Computed values

## Ba2InTaO6 (space group Fm-3m)
DD-PBE0 results
computed widest band gap in the vicinity of the Fermi level: 6.536 eV
computed ε(lowest unoccupied) − ε(highest occupied): 6.536 eV

## orthorhombic Cu2GeSe3, Co incorporated on the Cu sublattice (Co_Cu), Co doping level: 10%
r2SCAN meta-GGA results
near-Fermi-level density of states (DOS, window half-width ≈ 0.4 eV): 0.177 states/eV per atom
spin polarisation in the vicinity of the Fermi level: -8.22 %
net spin magnetization integrated over the cell: 2.335 Bohr magnetons
highest spin magnetic moment among all atomic sites: 2.156 Bohr magnetons

## monoclinic Al4Ga6As5P3Sb2 (space group C2, monoclinic)
B1WC results
computed E_g: 1.44 eV

## triclinic Pt3V2Se5Te5 (space group P1, triclinic), neutral Pt interstitial (Pt_i), relative to the pure elements, supercell of 30 atoms
r2SCAN+rVV10 results
remark: doubtful: it includes the strain energy of another functional's geometry
E_form: 0.47 eV

## tetragonal Al2BP2As (space group I-4m2, tetragonal)
HSE06 hybrid DFT results
computed E_g: 1.48 eV

## orthorhombic FeSi2 (space group Cmce, orthorhombic), Ir incorporated on the Si sublattice (Ir_Si) (site 2 of 2), 1/16 substitution
r2SCAN meta-GGA results
remark: doubtful
substitutional energy: 2.07 eV

## monoclinic Sn2CdI6 (space group C2/m, monoclinic), 2D sheet, number of layers: 2
HSE06+D3 results
computed E_g: 2.55 eV

## monoclinic Al3Ga5As6Sb2 (space group Pm, monoclinic), Sn incorporated on the Sb sublattice (Sn_Sb) (next to 1 Al and 3 Ga), 1/4 substitution
r2SCAN meta-GGA results
computed widest band gap in the vicinity of the Fermi level: 0.433 eV
computed ε(lowest unoccupied) − ε(highest occupied): 0.000 eV

## CaY2HfP4 (space group P2/m)
HSE06 hybrid DFT results
near-Fermi-level density of states (DOS, window half-width ≈ 0.4 eV): 0.093 states/eV per atom

## hexagonal PdVS2 (space group P-6m2, hexagonal)
DFT-LDA results
near-Fermi-level density of states (DOS, window half-width ≈ 0.2 eV): 0.639 states/eV per atom
average band velocity magnitude at E_F: 2.847 10⁵ m/s

## tetragonal Ga2AgNaS4 (space group I-4, tetragonal), neutral vacant Ga site (Va_Ga) (site 1 of 2), relative to the pure elements, supercell of 32 atoms
SevenNet-0 (machine-learned potential) results
E_form: 4.34 eV

## monoclinic Sn5Ge8C (space group Cm, monoclinic), In incorporated on the Sn sublattice (In_Sn) (site 5 of 5), 1/15 substitution
HSE06 hybrid DFT results
computed ε(lowest unoccupied) − ε(highest occupied): 0.000 eV